{"compound": "gas-phase dissociative attachment (e + Al(OH)₃ → OH + Al(OH)₂⁻)", "method": "CCSD(T)//ωB97X-D3(BJ)", "remark": "not checked against measurements", "minimum energy thermochemically required for the reaction at 0 K [eV]": 4.10}
{"compound": "clean (110) facet of W", "system": "reaction Mo(NtBu)2(NMe2)2 → Mo(NtBu)(NMe2)2* + NtBu* (Mo(NtBu)2(NMe2)2 = bis(tert-butylimido)bis(dimethylamido)molybdenum) at a full inhibitor layer of 3-hexyne (bound by hexyne → C6H9* + ½ H2; 3.4 per nm²), less one molecule per cell,, 1.48 nm² supercell, gas pressure 10 Pa", "method": "transition-state theory on optB88-vdW//r2SCAN+rVV10", "remark": "not checked against measurements; from a constrained structure, not a true saddle; the final products' energy is unknown; with estimated vibrations", "common logarithm of the net per-site reaction rate in s⁻¹ at 150 °C, competition from other reactions ignored": -51.4, "common logarithm of the net per-site reaction rate in s⁻¹ at 250 °C, competition from other reactions ignored": -42.8, "common logarithm of the net per-site reaction rate in s⁻¹ at 350 °C, competition from other reactions ignored": -37.0}
{"compound": "amorphous indium gallium zinc oxide with an atomic ratio of In:Ga:Zn = 2:1:1", "system": "O atom (bonded to 2 In, 1 Ga and 1 Zn; 3.30 Å from the defect) at an O vacancy (charge 0; the missing O was bonded to 2 Ga and 1 Zn; nearest metals Zn at 1.5 Å, Ga at 1.6 Å, Ga at 2.3 Å, Ga at 2.5 Å and Ga at 3.4 Å)", "method": "r²SCAN", "remark": "such values missed their lab check; a learned potential made the glass", "¹⁷O quadrupolar coupling constant C_Q [MHz]": 2.42, "electric field gradient asymmetry parameter": 0.65}
{"compound": "an isolated pair of neutral Te and Pt atoms", "system": "lowest electronic state found, spin-unrestricted", "method": "scalar-relativistic r2SCAN", "net number of unpaired spins at a separation of 0.9 Å": 0.00, "net number of unpaired spins at a separation of 1 Å": 0.00, "net number of unpaired spins at a separation of 1.1 Å": 0.00, "net number of unpaired spins at a separation of 1.2 Å": 2, "net number of unpaired spins at a separation of 1.3 Å": 2, "net number of unpaired spins at a separation of 1.4 Å": 2}
{"compound": "methylated amorphous SiO₂ with 2.8 Si-CH₃/nm² and 1.4 OH/nm² (model of SiOCH)", "system": "trimethoxy(propyl)silane adsorbed, lateral cell area: 1.45 nm²", "method": "transition-state theory on ωB97M-V//r2SCAN+rVV10", "remark": "not checked against measurements; one patch of a glass that a learned potential made; the slab may have a lower form", "Arrhenius parameter Ea of molecular desorption at 250 °C [eV]": 0.95, "log10 of the rate coefficient for molecular desorption in s⁻¹ at 150 °C": 8.3, "log10 of the rate coefficient for molecular desorption in s⁻¹ at 250 °C": 10.5, "log10 of the rate coefficient for molecular desorption in s⁻¹ at 350 °C": 12.0, "log10 of the rate coefficient for molecular desorption in s⁻¹ at 450 °C": 13.0}
{"compound": "2H-molybdenum disulfide", "space_group": "P6₃/mmc", "system": "substitutional platinum impurity at the molybdenum site (Pt_Mo)", "method": "DD-RSH-CAM", "nearest-neighbor Pt-S distance (charge state +1) [angstrom]": 2.30, "displacement of Pt from the lattice site in charge state +1 [angstrom]": 0.53, "nearest-neighbor Pt-S distance (charge state 0) [angstrom]": 2.31, "displacement of Pt from the lattice site in charge state 0 [angstrom]": 0.57, "nearest-neighbor Pt-S distance (charge state -1) [angstrom]": 2.30, "displacement of Pt from the lattice site in charge state -1 [angstrom]": 0.61}
{"compound": "neutral Ne atom interacting with a neutral La atom in vacuum", "system": "pair energy minus the sum of the isolated-atom energies, lowest state found", "method": "scalar-relativistic ωB97M-V", "remark": "not checked against measurements", "interaction potential at an internuclear distance of 0.5 Å [eV]": 1050.7, "interaction potential at an internuclear distance of 0.6 Å [eV]": 615.8, "interaction potential at an internuclear distance of 0.7 Å [eV]": 375.3, "interaction potential at an internuclear distance of 0.8 Å [eV]": 227.1, "interaction potential at an internuclear distance of 0.9 Å [eV]": 139.1, "interaction potential at an internuclear distance of 1 Å [eV]": 87.85}
{"compound": "wurtzite Al₀.₇₅Sc₀.₂₅N with 8.33% Zn and 8.33% Ti on the cation sublattice", "system": "0 GPa, Al₂₈Sc₁₂Ti₄Zn₄N₄₈ quasirandom supercell, single configuration", "method": "r2SCAN+rVV10", "remark": "this method missed its lab check", "ε∞,⊥": 5.30, "high-frequency dielectric constant parallel to the c axis": 5.66}
{"compound": "antipolar Pbca-HfO₂ with 3.12% of the host cations replaced by strontium and 1.56% of the oxygen sites left vacant to compensate", "system": "0 GPa, Hf₃₁SrO₆₃ quasirandom supercell, single configuration", "method": "r2SCAN+rVV10", "average Bader charge of Sr [e]": 1.60, "average Bader charge of Hf [e]": 2.73, "average Bader charge of O [e]": -1.37}
{"compound": "HfO₂ (amorphous)", "system": "reaction Hf-O + HBr → Hf-Br + H-O of one molecule with one Hf-O bond, one representative scissile bond (2.26 Å), attacked Hf centre bound to 7 O, leaving-group O bound to 4 Hf at 103°, 114° and 137° to the scissile bond", "method": "r2SCAN on r2SCAN+rVV10 geometries", "remark": "the same calculation in r2SCAN+rVV10 missed its lab check on reaction energies; a learned potential made the glass; other bonds change too; the search is unsure in glasses with a metal; the molecule falls apart with no barrier; includes a lasting rearrangement of the glass", "energy of reaction from the separated gas molecule and glass, negative when energetically favored [eV]": 3.03}
{"compound": "grain boundary diffusion of Ga along the Σ5 (210)[001] symmetric tilt grain boundary in fcc Al", "method": "r²SCAN", "remark": "this method missed its lab check; may depend on the cell's width", "gallium interstitial or interstitialcy migration barrier in the [12̄0] direction [eV]": 0.76}
{"compound": "the gas-phase reaction SiCl3N(CH3)2 → SiCl3NCH3 + CH3", "method": "optB88-vdW//PBE0-D3(BJ)", "enthalpy change for the reaction at 298 K [kJ/mol]": 345.7}
{"compound": "Pt (platinum)", "space_group": "Fm3̄m", "system": "one hydrogen atom captured by a single vacancy, H adjacent to 3 Pt", "method": "r²SCAN", "remark": "run without spin, though r2SCAN would give the crystal moments", "binding energy Eb between the vacancy and the H interstitial (zero-point vibrations omitted, positive if binding is favourable) [eV]": 0.54, "E_bind(H_i–vacancy) incl. ZPE (attraction positive) [eV]": 0.55}
{"compound": "gas-phase dissociative ionization e⁻ + GaCl(NMe2) → GaCl⁺ + NMe2 + 2 e⁻", "method": "PBE0-D3(BJ)//ωB97X-D3(BJ)", "remark": "not checked against measurements", "minimum energy thermochemically required for the reaction at 0 K [eV]": 10.63}
{"compound": "amorphous indium gallium zinc oxide with an atomic ratio of In:Ga:Zn = 1:3:2", "system": "O atom (of a hydroxyl; neighbours Ga at 1.99 Å (which has 5 O), Ga at 2.02 Å (4 O), In at 2.43 Å (5 O); H at 0.971 Å; 0.97 Å from the defect) at an O vacancy holding two H (charge +2; as one H on metal and a hydroxyl; the missing O was bonded to 2 In, 1 Ga and 1 Zn; nearest metals Ga at 1.7 Å, In at 2.2 Å, Zn at 2.6 Å, In at 2.7 Å and Ga at 3.7 Å)", "method": "LAK ΔSCF on r2SCAN geometries", "remark": "a learned potential made the glass; without the cell's charged background, about 0.2 eV higher per unit of positive charge", "O 1s XPS binding energy shift vs. the mean over O atoms in the defect-free film [eV]": 2.46}
{"compound": "diffusion of the Cu self-interstitial along the coincidence interface of Al-terminated θ-CuAl2(001) with two sheets of graphene", "system": "lattice-matched at 3:20 surface cells with a 15° twist, mismatch strain of 3.5% and -0.4% taken up by graphene", "method": "RPBE+D4", "remark": "the same calculation in r2SCAN missed its lab check; an idealized interface; its dispersion energy is unsure", "ΔEm ([010]) [eV]": 0.45, "ΔEm ([1̄00]) [eV]": 0.45, "lowest-direction migration energy relative to bulk [eV]": -0.23, "migration barrier in the easiest direction minus the bulk's, plus the segregation energy [eV]": -0.90}
{"compound": "interstitial Au in amorphous TiN", "system": "atom relaxed after insertion at the largest voids, unweighted mean over sites", "method": "r²SCAN", "remark": "a learned potential made the glass", "Bader charge of Au at the transition state of the easiest hop [e]": -0.77, "QTAIM atomic volume of Au at the saddle point of the hop with the smallest migration barrier [Å3]": 22.7, "Au magnetic moment at the saddle point of the easiest hop [μB]": 0.0, "NN distance of Au (saddle point, lowest-barrier hop) [angstrom]": 2.33}
{"compound": "t-Hf₀.₅Zr₀.₅O₂:Ga (P42/nmc) with 6.25% Ga on the cation sublattice and 1.56% charge-compensating V_O on the O sublattice", "system": "εxx = εyy = 0% referred to the polar phase's (001) plane, this phase's own lowest-energy orientation, one SQS realization, Hf₁₅Zr₁₅Ga₂O₆₃", "method": "r2SCAN+rVV10", "remark": "this method missed its lab check; the tetragonal cell is distorted, and is tetragonal only on average", "energy difference from the polar Pca2_1 film, E − E_film(Pca2_1) [meV per formula unit]": 16.3}
{"compound": "gas-phase dissociative ionization e⁻ + CF3CF=CH2 → CF3CFCH⁺ (rearranged) + H + 2 e⁻", "system": "parent molecule: 2,3,3,3-tetrafluoropropene", "method": "ωB97M-V//ωB97X-D3(BJ)", "minimum energy thermochemically required for the reaction at 0 K [eV]": 12.66}
{"compound": "AlCl(g) + e⁻ → Al⁻(g) + Cl(g)", "method": "CCSD(T)//ωB97X-D3(BJ)", "remark": "not checked against measurements", "minimum energy thermochemically required for the reaction at 0 K [eV]": 4.74}
{"compound": "gaseous MoOF2", "system": "name: difluorooxomolybdenum", "method": "r2SCAN-D4//ωB97X-D3(BJ)", "remark": "not checked against measurements", "vertical ionization energy [eV]": 9.79, "AIE [eV]": 9.33, "VEA [eV]": 1.42, "EA_ad [eV]": 1.52, "anion vertical electron detachment energy (VEDE) [eV]": 1.59}
{"compound": "amorphous indium gallium zinc oxide with an atomic ratio of In:Ga:Zn = 4:2:3", "system": "O atom (neighbours Ga at 1.91 Å (which has 4 O), Zn at 2.03 Å (4 O), In at 2.11 Å (4 O), In at 2.22 Å (5 O); 2.43 Å from the defect) at an O vacancy (charge +2; the missing O was bonded to 2 In, 1 Ga and 1 Zn; nearest metals In at 2.0 Å, Zn at 2.3 Å, Ga at 2.3 Å, In at 2.7 Å and In at 3.4 Å)", "method": "r²SCAN", "remark": "not checked against measurements; a learned potential made the glass; the structure isn't a minimum in HSE06; without the cell's charged background, about 0.2 eV higher per unit of positive charge; with the core hole its sign may differ", "O 1s binding energy shift without final-state effects, relative to the O average in the defect-free film [eV]": 0.78, "O 1s binding energy shift without final-state effects, relative to the same atom in the absence of the defect [eV]": 0.59}
{"compound": "beta-silicon nitride", "space_group": "P6₃/m", "system": "substitutional titanium impurity at the silicon site (Ti_Si), charge -1, spin 1/2, about Cs symmetry, nucleus: Si with 4 N at 1.67 to 1.74 Å, 3.13 Å from the atom with the most spin", "method": "DD-PBE0 on HSE06 geometries", "local spin population from Voronoi analysis [electrons]": 0.004}
{"compound": "uncovered (0001) face of ruthenium", "system": "surface Ru atom (bonded to 9 Ru, and to O of the adsorbate; level with the adsorbate-free surface's top heavy atom) beside intact adsorbed SiMe3(OH), 0.99 nm⁻² coverage", "method": "r2SCAN ΔSCF on r2SCAN+rVV10 geometries", "remark": "its lab check passed, but had no case like this", "Ru 3d5/2 BE (vs. EF, one-point calibration to experiment) [eV]": 279.83, "Ru 3d5/2 core-level shift with respect to the substrate line [eV]": -0.16, "initial-state Ru 3d5/2 chemical shift referenced to the substrate signal [eV]": -0.11, "final-state term of ΔEB(Ru 3d5/2) relative to the substrate peak [eV]": -0.05}
{"compound": "aqueous cleavage of the Al-O bond of Al(OH)2(H2O)-OSi(OH)3 (a cluster model of a silicate of Al) by oxalic acid", "system": "1 M etchant, 3 more waters treated explicitly, bond from the metal to the incoming group forms first", "method": "PBE0-D3(BJ)/SMD//B3LYP-D4", "remark": "this method missed its lab check; includes the metal's uptake of water; the metal may hold too few waters; forms with a further bridge, which can be much lower, were left out", "ΔG(separated reactants → Int3, 25 °C) with the bond unbroken and a new metal-bound group other than H₂O [kJ/mol]": -56.2, "G_rel of the 4th TS (Al–O bond-breaking step, 25 °C, separated reactants as reference) [kJ/mol]": -35.5, "Gibbs free energy of the product complex relative to the separated reactants at 25 °C [kJ/mol]": -52.1}
{"compound": "3C-SiC", "space_group": "F-43m", "system": "Se on C's site, charge +2", "method": "HSE", "distance between Se and its 4 nearest Si neighbours [angstrom]": 2.23, "spring constant along the Se–Si axis for each of the 4 nearest Si atoms [eV/Å²]": 11.8}
{"compound": "a free-standing (111) film of 5 cation layers cut from polar orthorhombic (Pca21) Hf0.5Zr0.5O2", "system": "polar axis c, Hf and Zr in alternate planes, in-plane lattice relaxed, with areas as cut, with 1 × (OH⁻ added on the positive face and H⁺ added on the negative face) per 45 Å² cell", "method": "r2SCAN+rVV10", "remark": "not checked against measurements", "surface energy σ (mean of both faces, relative to the crystal and free H2O at 0 K) [J m⁻²]": 1.1, "total energy referenced to the bulk monoclinic (P21/c) crystal and isolated H₂O molecules at T = 0 K [meV per cation]": 364.4, "bulk energy difference ΔE, parent phase minus monoclinic (P21/c) phase [meV per cation]": 38.7, "reaction energy relative to the bare film per pair of charges added to the surfaces, with uptake of H₂O (negative if favorable) [eV]": -2.710}
{"compound": "pseudomorphic Rh on Ag(110)", "method": "r2SCAN+rVV10", "remark": "this method missed its lab check on wetting", "wetting energy per atom for monolayer 1 (relative to unstrained bulk metal, negative if wetting is favorable) [eV]": 1.51, "film growth energy per atom for monolayer 2, referenced to the relaxed bulk metal [eV]": 0.07, "film growth energy per atom for monolayer 3, referenced to the relaxed bulk metal [eV]": 0.33, "Δγ = (EML/sub − E_sub − N E_bulk)/A [J m⁻²]": 2.05, "adsorption energy per atom of the first monolayer, free-atom reference (positive = exothermic) [eV]": 4.28, "burial energy per atom of the first monolayer, below the substrate's top layer [eV]": -0.55}
{"compound": "gaseous AlHMe", "system": "name: hydrido(methyl)aluminium", "method": "ωB97X-D3(BJ)", "Hirshfeld atomic charge of Al [e]": 0.35, "charge from Hirshfeld population analysis on the lone H bound to the central Al [e]": -0.17, "methyl ligand Hirshfeld charge q(Me) [e]": -0.18, "Hirshfeld spin population on the Al atom": 0.80, "Hirshfeld spin population ρ_spin of the single-atom H substituent on the central Al": 0.09, "Hirshfeld spin population on CH₃": 0.11}
{"compound": "Rh (rhodium)", "space_group": "Fm3̄m", "system": "substitutional Zn on the Rh site at the 1/2⟨110⟩ 60° dislocation, Burgers vector b = 1/2⟨110⟩, ξ = ⟨110⟩, glide on (111), linear defect density of 1 per 8.0 Å", "method": "RPBE on PBEsol geometries", "remark": "the same calculation in r2SCAN missed its lab check in other metals", "defect–dislocation binding energy, positive for attraction [eV]": 0.24}
{"compound": "zircon-type hafnium silicate", "system": "substitutional tin impurity at the hafnium site (Sn_Hf), charge state -2", "method": "r²SCAN", "remark": "such values missed their lab check", "initial-state O 1s core-level binding-energy shift relative to the perfect crystal, averaged over 4 atoms 2.3 Å from the defect center [eV]": -1.25, "initial-state O 1s core-level binding-energy shift relative to the perfect crystal, averaged over 4 atoms 2.5 Å from the defect center [eV]": -1.09}
{"compound": "CHCHNH adsorbed on Si-terminated NiSi2(111)", "method": "rev-vdW-DF2", "nearest-neighbour C_ads–Si_surf distance [angstrom]": 1.86, "nearest-neighbour N_ads–Si_surf distance [angstrom]": 1.78, "internal C-H bond length of the adsorbate [angstrom]": 1.10, "d(C–C) in the adsorbate [angstrom]": 1.37, "internal C-N bond length of the adsorbate [angstrom]": 1.38, "internal N-H bond length of the adsorbate [angstrom]": 1.02}